Simulation summary

crystal & symmetry & system & functional & remark & result \\
\hline
Ti2WMoSi4 & Pm & - & PBE & - & min. Mo–1NN distance 2.548 Å; distance from Mo to its farthest first-shell neighbor 2.612 Å \\
monoclinic ordered W$_{0.875}$Mo$_{0.125}$ & C2/m, #12 & - & PBE & - & min. Mo–1NN distance 2.754 Å; distance from Mo to its farthest first-shell neighbor 2.756 Å \\
monoclinic ordered W$_{0.25}$Mo$_{0.75}$N & P2/m, #10 & - & r²SCAN & - & min. Mo–1NN distance 2.166 Å; distance from Mo to its farthest first-shell neighbor 2.192 Å \\
Mo3CrN4 & C2/m & - & PBEsol & - & min. Mo–1NN distance 2.152 Å; distance from Mo to its farthest first-shell neighbor 2.158 Å \\
monoclinic ordered W$_{0.5}$Mo$_{0.5}$Se$_{0.25}$Te$_{1.75}$ & Pm, #6 & - & rev-vdW-DF2 & - & min. Mo–1NN distance 2.572 Å; distance from Mo to its farthest first-shell neighbor 2.746 Å \\
WMoO6 & P4mm & +1% biaxial strain in the (001) plane & PBEsol & doubtful & min. Mo–1NN distance 1.704 Å \\
Ta2Mo2S5Se3 & Pm & - & PBE+D3(BJ) & - & min. Mo–1NN distance 2.416 Å; distance from Mo to its farthest first-shell neighbor 2.553 Å \\
Mo4Re & C2/m & - & PBEsol & - & min. Mo–1NN distance 2.667 Å; distance from Mo to its farthest first-shell neighbor 2.720 Å \\
Zr2TiMoS8 & P2/m & - & rev-vdW-DF2 & - & min. Mo–1NN distance 2.461 Å; distance from Mo to its farthest first-shell neighbor 2.461 Å \\
Mo4Te3S5 & Cm & - & PBE+D3(BJ) & - & min. Mo–1NN distance 2.384 Å; distance from Mo to its farthest first-shell neighbor 2.726 Å \\